Simulation summary

DFT-r2SCAN run on scandium mercury oxide Sc3HgO (space group Pm-3m, No. 221) finished: volumetric mass density = 6.87 g cm⁻³, cohesive energy per atom = 4.71 eV per atom, Fermi-level density of states = 0.44 per eV per atom
DFT-r2SCAN run on Mg-Pt-Al compound MgPtAl2 (space group Cmcm, No. 63) finished: volumetric mass density = 6.61 g cm⁻³, signed distance to the hull of all other phases (positive above) = -8 meV atom⁻¹, cohesive energy per atom = 4.41 eV per atom, Fermi-level density of states = 0.32 per eV per atom